First-principles data

## bismuth indium oxide (BiInO3) [R3c, no. 161]
r2SCAN results
bulk/shear modulus ratio: 2.80
longitudinal speed of sound: 3.91 km/s
transverse speed of sound: 1.92 km/s
average sound speed v_avg: 2.16 km/s
Debye temp.: 264 K
lower limit of lattice thermal conductivity: 0.73 W/m·K

## KTbCr2O8 [P212121]
r2SCAN results
bulk/shear modulus ratio: 1.69
longitudinal speed of sound: 3.99 km/s
transverse speed of sound: 2.30 km/s
average sound speed v_avg: 2.55 km/s
Debye temp.: 310 K
lower limit of lattice thermal conductivity: 0.80 W/m·K

## LaFe2Al8 [Pbam]
r2SCAN results
remark: metallic, and in good metals electrons carry most of the heat
bulk/shear modulus ratio: 1.26
longitudinal speed of sound: 6.84 km/s
transverse speed of sound: 4.24 km/s
average sound speed v_avg: 4.68 km/s
Debye temp.: 546 K
lower limit of lattice thermal conductivity: 1.3 W/m·K

## Mn2MoGeN [P4/mbm, no. 127]
r2SCAN results
remark: metallic, and in good metals electrons carry most of the heat
bulk/shear modulus ratio: 2.05
longitudinal speed of sound: 5.60 km/s
transverse speed of sound: 3.04 km/s
average sound speed v_avg: 3.40 km/s
Debye temp.: 436 K
lower limit of lattice thermal conductivity: 1.2 W/m·K

## scandium zirconium nickel silicide (Sc2ZrNi4Si4) [Immm, no. 71]
r2SCAN results
remark: metallic, and in good metals electrons carry most of the heat
bulk/shear modulus ratio: 1.47
longitudinal speed of sound: 7.35 km/s
transverse speed of sound: 4.39 km/s
average sound speed v_avg: 4.86 km/s
Debye temp.: 600 K
lower limit of lattice thermal conductivity: 1.5 W/m·K

## intermetallic Y2Ir2In3 [C2/m, no. 12]
r2SCAN results
remark: metallic, and in good metals electrons carry most of the heat
bulk/shear modulus ratio: 2.49
longitudinal speed of sound: 4.05 km/s
transverse speed of sound: 2.07 km/s
average sound speed v_avg: 2.32 km/s
Debye temp.: 248 K
lower limit of lattice thermal conductivity: 0.59 W/m·K

## manganese vanadium oxide (MnV5O12) [C2, no. 5]
r²SCAN+U results
bulk/shear modulus ratio: 1.93
longitudinal speed of sound: 5.67 km/s
transverse speed of sound: 3.14 km/s
average sound speed v_avg: 3.50 km/s
Debye temp.: 435 K
lower limit of lattice thermal conductivity: 1.2 W/m·K

## palladium arsenide (Pd5As) [C2/m, no. 12]
r2SCAN results
remark: metallic, and in good metals electrons carry most of the heat
bulk/shear modulus ratio: 3.63
longitudinal speed of sound: 4.52 km/s
transverse speed of sound: 2.03 km/s
average sound speed v_avg: 2.29 km/s
Debye temp.: 275 K
lower limit of lattice thermal conductivity: 0.78 W/m·K

## chromium iron carbide (Cr2FeC2) [Cmcm, no. 63]
r2SCAN results
remark: metallic, and in good metals electrons carry most of the heat
bulk/shear modulus ratio: 1.59
longitudinal speed of sound: 7.35 km/s
transverse speed of sound: 4.30 km/s
average sound speed v_avg: 4.77 km/s
Debye temp.: 682 K
lower limit of lattice thermal conductivity: 2.1 W/m·K

## Mg4Zn2In5 [P2/m]
r2SCAN results
remark: metallic, and in good metals electrons carry most of the heat
bulk/shear modulus ratio: 3.20
longitudinal speed of sound: 3.54 km/s
transverse speed of sound: 1.66 km/s
average sound speed v_avg: 1.87 km/s
Debye temp.: 200 K
lower limit of lattice thermal conductivity: 0.49 W/m·K

## yttrium platinum iodide (Y6PtI10) [P-1, no. 2]
r²SCAN+rVV10 results
bulk/shear modulus ratio: 1.48
longitudinal speed of sound: 2.80 km/s
transverse speed of sound: 1.67 km/s
average sound speed v_avg: 1.85 km/s
Debye temp.: 165 K
lower limit of lattice thermal conductivity: 0.31 W/m·K

## V4CSe5 [C2/m, no. 12]
r2SCAN results
bulk/shear modulus ratio: 1.07
longitudinal speed of sound: 3.73 km/s
transverse speed of sound: 2.41 km/s
average sound speed v_avg: 2.64 km/s
Debye temp.: 301 K
lower limit of lattice thermal conductivity: 0.69 W/m·K

## K2Th(AsO4)2 [P21/c]
r2SCAN results
bulk/shear modulus ratio: 1.63
longitudinal speed of sound: 4.26 km/s
transverse speed of sound: 2.47 km/s
average sound speed v_avg: 2.74 km/s
Debye temp.: 330 K
lower limit of lattice thermal conductivity: 0.83 W/m·K

## zirconium titanium nitride (ZrTi2N4) [Cmcm, no. 63]
r2SCAN results
remark: metallic, and in good metals electrons carry most of the heat
bulk/shear modulus ratio: 1.55
longitudinal speed of sound: 9.32 km/s
transverse speed of sound: 5.49 km/s
average sound speed v_avg: 6.08 km/s
Debye temp.: 830 K
lower limit of lattice thermal conductivity: 2.4 W/m·K

## intermetallic La6Co2Pd [P-31m, no. 162]
r²SCAN+rVV10 results
remark: metallic, and in good metals electrons carry most of the heat
bulk/shear modulus ratio: 3.07
longitudinal speed of sound: 2.13 km/s
transverse speed of sound: 1.01 km/s
average sound speed v_avg: 1.14 km/s
Debye temp.: 107 K
lower limit of lattice thermal conductivity: 0.23 W/m·K

## V3O2F6 [P-1]
r²SCAN+U results
bulk/shear modulus ratio: 1.80
longitudinal speed of sound: 6.28 km/s
transverse speed of sound: 3.55 km/s
average sound speed v_avg: 3.95 km/s
Debye temp.: 519 K
lower limit of lattice thermal conductivity: 1.5 W/m·K